Calculated properties

*SiHI → *SiH + *I on C54-TiSi2(111) (Si-terminated)
functional: RPBE//rev-vdW-DF2
activation barrier relative to the adsorbed reactant: 0.45 eV

wurtzite AlN with Ca on 16.7% of the cation sites and Ti on 16.7% of the cation sites, (0001) film at -1% biaxial strain, one quasi-random Al32Ca8Ti8N48 cell
functional: DFT-PBEsol
remark: not checked against measurements
stiffened longitudinal acoustic velocity along c: 8.79 km/s

SnO2 (P42/mnm) doped on the Sn site at an atomic ratio Sb/(Sb+Sn) of 4.17% (1.1×10²¹ cm⁻³), neutral dopants in a periodic supercell, undoped r2SCAN lattice parameters, without SOC
functional: TASK on r²SCAN geometries
remark: not checked against measurements
EF − EC (rigid-band approximation, undoped host at the same electron concentration): 1.210 eV
rigid-band DOS at EF of the host at the same n-type carrier concentration: 1.8e+21 per eV per cm³

monoclinic zirconium dioxide, N_O, O site with CN = 3, q = -1, defect conc. 1E20/cm3, excl. free-carrier scattering, direction-averaged
functional: PBEsol (partly with r²SCAN force constants) + T-matrix and Boltzmann transport
remark: the same calculation in r2SCAN missed its lab check on dopants that give free carriers; the defect's scattering is probably a little low; the host's anharmonic force constants fit less well than usual
phonon thermal conductivity at 200 K: 17.0 W/m·K
phonon thermal conductivity at 400 K: 7.78 W/m·K
phonon thermal conductivity at 600 K: 5.32 W/m·K